Simulation summary

| formula | system | functional | remark | result |
|---|---|---|---|---|
| In-Ga-Zn oxide (amorphous, 2:3:1 metal atomic ratio) | O atom (bonded to 2 In and 2 Ga at 1.90 to 2.30 Å), melt-quench model no. 6, without defects | r²SCAN with semicore states | such values missed their lab check; a learned potential made the glass | quadrupole coupling C_Q of ¹⁷O 2.96 MHz |
| a-Ga-Zn-O (cation ratio Ga:Zn = 1:1) | O atom (bonded to 2 Ga and 1 Zn; 3.26 Å from the defect) at an O vacancy (charge 0; the missing O was bonded to 2 Ga and 1 Zn; nearest metals Ga at 1.4 Å, Zn at 1.9 Å, Ga at 2.0 Å, Ga at 3.3 Å and Ga at 3.4 Å) | LAK on r²SCAN geometries | such values missed their lab check; a learned potential made the glass | quadrupole coupling C_Q of ¹⁷O 4.69 MHz |
| In-Ga-Zn oxide (amorphous, 1:2:1 metal atomic ratio) | O atom (bonded to 2 Ga and 1 Zn; to 3 Ga and 1 Zn without the defect; 3.47 Å from the defect) at an O vacancy with one H 3.3 Å away (charge -1; as H on metal; the missing O was bonded to 2 Ga and 1 Zn; the metals nearest to the vacant site are In at 1.5 Å, Ga at 1.8 Å, Zn at 2.1 Å, In at 3.2 Å and Ga at 3.3 Å) | r2SCAN | such values missed their lab check; a learned potential made the glass; metals trap two of the electrons, and in HSE06 such forms are almost never as stable as charge +1 | quadrupole coupling C_Q of ¹⁷O 3.99 MHz; field-gradient asymmetry η 0.43 |
| a-In-Ga-O (cation ratio In:Ga = 1:1) | O atom (bonded to 1 In and 2 Ga; 3.40 Å from the defect) at interstitial H (charge +1; as a hydroxyl; nearest metals In at 2.5 Å, In at 2.6 Å, In at 2.7 Å, Ga at 2.8 Å and Ga at 2.8 Å) | HSE06 on r²SCAN geometries | such values missed their lab check; a learned potential made the glass; includes a lasting rearrangement of the glass | quadrupole coupling C_Q of ¹⁷O 4.40 MHz |
| In-Ga-Zn oxide (amorphous, 3:1:2 metal atomic ratio) | O atom (bonded to 1 In, 1 Ga and 2 Zn; 2.47 Å from the defect) at interstitial H (charge -1; as H on metal; nearest metals In at 1.9 Å, In at 2.0 Å, Zn at 2.3 Å, Zn at 2.8 Å and In at 3.2 Å) | HSE06 on r²SCAN geometries | such values missed their lab check; a learned potential made the glass; usually not the lowest form at this charge | quadrupole coupling C_Q of ¹⁷O 2.38 MHz |
| In-Ga-Zn oxide (amorphous, 3:2:1 metal atomic ratio) | O atom (bonded to 3 In and 1 Zn at 2.01 to 2.29 Å), melt-quench model no. 6, without defects | LAK on r²SCAN geometries | such values missed their lab check; a learned potential made the glass | quadrupole coupling C_Q of ¹⁷O 1.34 MHz |
| a-Ga-Zn-O (cation ratio Ga:Zn = 2:1) | O atom (bonded to 2 Ga and 1 Zn; 2.86 Å from the defect) at an O vacancy holding two H (charge +2; as one H on metal and a hydroxyl; the missing O was bonded to 2 Ga and 1 Zn; nearest metals Ga at 1.8 Å, Ga at 1.9 Å, Zn at 3.2 Å, Ga at 3.4 Å and Ga at 3.5 Å) | HSE06 on r²SCAN geometries | such values missed their lab check; a learned potential made the glass | quadrupole coupling C_Q of ¹⁷O 5.35 MHz |
| a-In-Ga-O (cation ratio In:Ga = 1:2) | O atom (neighbours Ga at 1.86 Å (which has 4 O), Ga at 1.89 Å (5 O), In at 2.13 Å (4 O); 3.47 Å from the defect) at interstitial H (charge -1; as H on metal; nearest metals Ga at 1.6 Å, In at 1.9 Å, Ga at 2.9 Å, Ga at 3.3 Å and In at 3.6 Å) | LAK on r²SCAN geometries | such values missed their lab check; a learned potential made the glass; usually not the lowest form at this charge | quadrupole coupling C_Q of ¹⁷O 5.93 MHz; field-gradient asymmetry η 0.12 |
| amorphous Ga2O3 | O atom (bonded to 3 Ga; 3.41 Å from the defect) at an O vacancy holding one H (charge -1; as H on metal; the missing O was bonded to 3 Ga; nearest metals Ga at 1.4 Å, Ga at 1.5 Å, Ga at 2.6 Å, Ga at 2.8 Å and Ga at 3.4 Å) | r2SCAN | such values missed their lab check; a learned potential made the glass; the structure isn't a minimum in HSE06; metals trap two of the electrons | quadrupole coupling C_Q of ¹⁷O 6.10 MHz; field-gradient asymmetry η 0.55 |
| a-In-Ga-O (cation ratio In:Ga = 3:1) | O atom (bonded to 1 In and 2 Ga at 1.88 to 2.23 Å), melt-quench model no. 5, without defects | LAK on r²SCAN geometries | such values missed their lab check; a learned potential made the glass | quadrupole coupling C_Q of ¹⁷O 4.26 MHz |
| a-In-Zn-O (cation ratio In:Zn = 1:3) | O atom (of a hydroxyl; neighbours Zn at 2.09 Å (which has 4 O), In at 2.19 Å (6 O), In at 2.34 Å (6 O); H at 0.986 Å; 0.99 Å from the defect) at interstitial H (charge +1; as a hydroxyl; nearest metals Zn at 2.4 Å, Zn at 2.4 Å, Zn at 2.6 Å, In at 2.6 Å and In at 2.9 Å) | LAK on r²SCAN geometries | such values missed their lab check; a learned potential made the glass | quadrupole coupling C_Q of ¹⁷O -5.54 MHz; field-gradient asymmetry η 0.40 |
| amorphous In-Ga-Zn oxide (In:Ga:Zn = 5:1:6) | O atom (bonded to 2 In and 1 Zn; 1.52 Å from the defect) at interstitial H (charge +1; as a hydroxyl; nearest metals Zn at 2.2 Å, In at 2.5 Å, Zn at 2.5 Å, In at 2.5 Å and In at 2.6 Å) | LAK on r²SCAN geometries | such values missed their lab check; a learned potential made the glass | quadrupole coupling C_Q of ¹⁷O 3.62 MHz |